Computed values

Within r2SCAN+rVV10, δ-GaSe in #186 (at 600 K) is found to have a lattice thermal conductivity along the a axis of 11 W/m·K, a phonon thermal conductivity along b of 11 W/m·K and a c-axis phonon thermal conductivity kph of 0.64 W/m·K.
Within DFT (r2SCAN), Ag1 In1 O8 W2 in #15 (at 600 K) is found to have a lattice thermal conductivity along the a axis of 2.0 W/m·K, a phonon thermal conductivity along b of 1.4 W/m·K and a c-axis phonon thermal conductivity kph of 3.1 W/m·K.
F1 Ga1 O1 in #92 (at 300 K) was studied in DFT (r2SCAN), where its lattice contribution to the thermal conductivity equals 9.9 W/m·K, its monoisotopic lattice thermal conductivity equals 10 W/m·K, its lattice thermal conductivity at a grain size of 100 nm equals 6.7 W/m·K, its thermal diffusivity α (lattice only) equals 3.5 mm²/s, its constant-volume heat capacity equals 2.86 MJ/(m³ K) and its heat-capacity-weighted anharmonic phonon linewidth as a percentage of frequency equals 1.8.
sigma-phase Nb2Al (at 600 K) was studied in DFT (r2SCAN) (remark: metallic, and in good metals electrons carry most of the heat; the lattice part leaves out scattering by electrons, so may be too high), where its lattice contribution to the thermal conductivity equals 8.5 W/m·K, its monoisotopic lattice thermal conductivity equals 8.5 W/m·K, its lattice thermal conductivity at a grain size of 100 nm equals 5.5 W/m·K, its thermal diffusivity α (lattice only) equals 3.6 mm²/s, its constant-volume heat capacity equals 2.37 MJ/(m³ K) and its heat-capacity-weighted anharmonic phonon linewidth as a percentage of frequency equals 1.5.
Within DFT (r2SCAN), Mg3 S2 Se1 in #71 (at 300 K) is found to have a lattice contribution to the thermal conductivity of 6.2 W/m·K, a monoisotopic lattice thermal conductivity of 6.3 W/m·K, a lattice thermal conductivity at a grain size of 100 nm of 3.7 W/m·K, a thermal diffusivity α (lattice only) of 3.0 mm²/s, a constant-volume heat capacity of 2.05 MJ/(m³ K) and a heat-capacity-weighted anharmonic phonon linewidth as a percentage of frequency of 2.2.
alpha-Na2PtO3 (at 600 K) was studied in DFT (r2SCAN), where its lattice contribution to the thermal conductivity equals 4.6 W/m·K, its monoisotopic lattice thermal conductivity equals 4.6 W/m·K, its lattice thermal conductivity at a grain size of 100 nm equals 3.9 W/m·K, its thermal diffusivity α (lattice only) equals 1.3 mm²/s, its constant-volume heat capacity equals 3.47 MJ/(m³ K) and its heat-capacity-weighted anharmonic phonon linewidth as a percentage of frequency equals 2.9.
MgAl2Te4 in I-42m (at 600 K) was studied in r2SCAN+rVV10, where its lattice thermal conductivity along the a axis equals 4.3 W/m·K, its phonon thermal conductivity along b equals 4.3 W/m·K and its c-axis phonon thermal conductivity kph equals 1.9 W/m·K.
Within r2SCAN+U, tavorite-type LiV(PO4)F (at 300 K) is found to have a lattice contribution to the thermal conductivity of 3.8 W/m·K, a monoisotopic lattice thermal conductivity of 3.8 W/m·K, a lattice thermal conductivity at a grain size of 100 nm of 3.1 W/m·K, a thermal diffusivity α (lattice only) of 1.5 mm²/s, a constant-volume heat capacity of 2.60 MJ/(m³ K) and a heat-capacity-weighted anharmonic phonon linewidth as a percentage of frequency of 4.0.
Within r2SCAN+U, Ba4 Mn3 O12 Sc1 in #166 (at 300 K) is found to have a lattice thermal conductivity along the a axis of 3.9 W/m·K, a phonon thermal conductivity along b of 3.9 W/m·K and a c-axis phonon thermal conductivity kph of 4.6 W/m·K.
Within r2SCAN+rVV10, As3 Cu1 Sn2 in #9 (at 600 K) (remark: metallic, and in good metals electrons carry most of the heat; the lattice part leaves out scattering by electrons, so may be too high) is found to have a lattice thermal conductivity along the a axis of 5.5 W/m·K, a phonon thermal conductivity along b of 5.2 W/m·K and a c-axis phonon thermal conductivity kph of 5.4 W/m·K.
Within DFT (r2SCAN), Cu2 Se2 Si1 Te2 Zn1 in #42 (at 600 K) is found to have a lattice thermal conductivity along the a axis of 2.4 W/m·K, a phonon thermal conductivity along b of 2.7 W/m·K and a c-axis phonon thermal conductivity kph of 2.3 W/m·K.
Within DFT (r2SCAN), La2MgPdO6 in R-3 (at 300 K) is found to have a lattice thermal conductivity along the a axis of 1.6 W/m·K, a phonon thermal conductivity along b of 1.6 W/m·K and a c-axis phonon thermal conductivity kph of 1.9 W/m·K.
Within DFT (r2SCAN), ordered Rb0.5K0.5TlO in #8 (at 300 K) is found to have a lattice thermal conductivity along the a axis of 0.89 W/m·K, a phonon thermal conductivity along b of 2.6 W/m·K and a c-axis phonon thermal conductivity kph of 1.4 W/m·K.
Within r2SCAN+rVV10, Sr5CaTe6 in C2/m (at 300 K) is found to have a lattice contribution to the thermal conductivity of 6.7 W/m·K, a monoisotopic lattice thermal conductivity of 6.9 W/m·K, a lattice thermal conductivity at a grain size of 100 nm of 4.4 W/m·K, a thermal diffusivity α (lattice only) of 6.0 mm²/s, a constant-volume heat capacity of 1.12 MJ/(m³ K) and a heat-capacity-weighted anharmonic phonon linewidth as a percentage of frequency of 0.96.
Within r2SCAN+U, As1 Mn1 O6 Pd1 in #15 (at 600 K) is found to have a lattice contribution to the thermal conductivity of 6.3 W/m·K, a monoisotopic lattice thermal conductivity of 6.3 W/m·K, a lattice thermal conductivity at a grain size of 100 nm of 5.1 W/m·K, a thermal diffusivity α (lattice only) of 1.7 mm²/s, a constant-volume heat capacity of 3.72 MJ/(m³ K) and a heat-capacity-weighted anharmonic phonon linewidth as a percentage of frequency of 2.2.
Within DFT (r2SCAN), Zr2Ni2GaBi in I-42d (at 300 K) is found to have a lattice thermal conductivity along the a axis of 8.7 W/m·K, a phonon thermal conductivity along b of 8.7 W/m·K and a c-axis phonon thermal conductivity kph of 7.3 W/m·K.